First-principles data

We ran r2SCAN on FeGeP6 [C2/m] and found that its interband ε2 (3 eV) is 21 and its interband ε2 (5 eV) is 17.
We ran r2SCAN on rhombohedral YHf3Rh4 [R-3m] and found that its interband ε2 (3 eV) is 11 and its interband ε2 (5 eV) is 13.
When tetragonal La2Ag2In [P4/mbm] is calculated with r2SCAN, the interband ε2 (0.5 eV) is 57, the interband ε2 (0.75 eV) is 49, the interband ε2 (1 eV) is 36, the interband ε2 (1.25 eV) is 22, the interband ε2 (1.5 eV) is 19 and the interband ε2 (2 eV) is 16.
We ran r2SCAN on orthorhombic Mg5Ga6 [Cmmm] and found that its interband ε2 (3 eV) is 21 and its interband ε2 (5 eV) is 3.7.
When orthorhombic Mg4AuIn [Pmmm] is calculated with r2SCAN, the interband ε2 (0.5 eV) is 59, the interband ε2 (0.75 eV) is 31, the interband ε2 (1 eV) is 23, the interband ε2 (1.25 eV) is 16, the interband ε2 (1.5 eV) is 17 and the interband ε2 (2 eV) is 26.
We ran r2SCAN on cubic ScMgNi2 [Fm-3m] and found that its interband ε2 (0.5 eV) is 42, its interband ε2 (0.75 eV) is 16, its interband ε2 (1 eV) is 13, its interband ε2 (1.25 eV) is 7.7, its interband ε2 (1.5 eV) is 7.3 and its interband ε2 (2 eV) is 7.8.
When orthorhombic La2Zn5In [Cmcm] is calculated with r2SCAN, the interband ε2 (0.5 eV) is 80, the interband ε2 (0.75 eV) is 50, the interband ε2 (1 eV) is 34, the interband ε2 (1.25 eV) is 31, the interband ε2 (1.5 eV) is 29 and the interband ε2 (2 eV) is 20.
When orthorhombic Nb6MoIr [Amm2] is calculated with r2SCAN, the interband ε2 (3 eV) is 19 and the interband ε2 (5 eV) is 17.
We ran r2SCAN on orthorhombic Nb14S5 [Pnma] and found that its interband ε2 (3 eV) is 20 and its interband ε2 (5 eV) is 11.
We ran r2SCAN on tetragonal TaRh6Sn [P4/mmm] and found that its interband ε2 (0.5 eV) is 59, its interband ε2 (0.75 eV) is 47, its interband ε2 (1 eV) is 51, its interband ε2 (1.25 eV) is 46, its interband ε2 (1.5 eV) is 42 and its interband ε2 (2 eV) is 32.
We ran r2SCAN+rVV10 on PdIn6Bi2 [P-62m] and found that its interband ε2 (0.5 eV) is 99, its interband ε2 (0.75 eV) is 87, its interband ε2 (1 eV) is 81, its interband ε2 (1.25 eV) is 65, its interband ε2 (1.5 eV) is 43 and its interband ε2 (2 eV) is 31.
When hexagonal Ta2BAs [P6_3/mmc] is calculated with r2SCAN, the interband ε2 (0.5 eV) is 48, the interband ε2 (0.75 eV) is 41, the interband ε2 (1 eV) is 38, the interband ε2 (1.25 eV) is 31, the interband ε2 (1.5 eV) is 26 and the interband ε2 (2 eV) is 18.
We ran r2SCAN on monoclinic Zr2Pd4Cu3 [C2/m] and found that its interband ε2 (3 eV) is 17 and its interband ε2 (5 eV) is 11.
We ran r2SCAN on orthorhombic ScRh2Sn2 [Pmmn] and found that its interband ε2 (3 eV) is 13 and its interband ε2 (5 eV) is 11.
We ran r2SCAN on cubic antiperovskite Ni3CuN and found that its interband ε2 (0.5 eV) is 74, its interband ε2 (0.75 eV) is 51, its interband ε2 (1 eV) is 22, its interband ε2 (1.25 eV) is 23, its interband ε2 (1.5 eV) is 14 and its interband ε2 (2 eV) is 7.9.
When tetragonal ordered Ti2Ga0.5Al0.5 [P4/mmm] is calculated with r2SCAN, the interband ε2 (0.5 eV) is 21, the interband ε2 (0.75 eV) is 35, the interband ε2 (1 eV) is 29, the interband ε2 (1.25 eV) is 35, the interband ε2 (1.5 eV) is 30 and the interband ε2 (2 eV) is 23.
We ran r2SCAN on orthorhombic Sc6RhAg5 [Cmmm] and found that its interband ε2 (3 eV) is 9.5 and its interband ε2 (5 eV) is 6.3.
We ran r2SCAN on monoclinic Hf3CoTe [P2_1/m] and found that its interband ε2 (3 eV) is 14 and its interband ε2 (5 eV) is 11.
We ran r2SCAN on orthorhombic PdPtB [Pmn2_1] and found that its interband ε2 (0.5 eV) is 20, its interband ε2 (0.75 eV) is 14, its interband ε2 (1 eV) is 8.1, its interband ε2 (1.25 eV) is 5.5, its interband ε2 (1.5 eV) is 7.8 and its interband ε2 (2 eV) is 17.
When tetragonal NbNi15Sn4 [P4/mmm] is calculated with r2SCAN, the interband ε2 (0.5 eV) is 42, the interband ε2 (0.75 eV) is 71, the interband ε2 (1 eV) is 80, the interband ε2 (1.25 eV) is 61, the interband ε2 (1.5 eV) is 45 and the interband ε2 (2 eV) is 23.
When cubic HoPdBi [F-43m] is calculated with r2SCAN, the interband ε2 (3 eV) is 15 and the interband ε2 (5 eV) is 11.
We ran r2SCAN on Sr3AuGa3Ge2 [P-62m] and found that its interband ε2 (0.5 eV) is 11, its interband ε2 (0.75 eV) is 17, its interband ε2 (1 eV) is 23, its interband ε2 (1.25 eV) is 42, its interband ε2 (1.5 eV) is 34 and its interband ε2 (2 eV) is 32.
When ZrFe4B4 [P42/nmc] is calculated with r2SCAN, the interband ε2 (3 eV) is 15 and the interband ε2 (5 eV) is 9.6.
We ran r2SCAN on orthorhombic Sr3Ga8Al3 [Immm] and found that its interband ε2 (0.5 eV) is 82, its interband ε2 (0.75 eV) is 48, its interband ε2 (1 eV) is 37, its interband ε2 (1.25 eV) is 32, its interband ε2 (1.5 eV) is 30 and its interband ε2 (2 eV) is 31.